Calculated properties

Formula  Space group  Functional  Calculated band gap [eV]
YFe2O4  P-1, no. 2  r2SCAN+U  1.33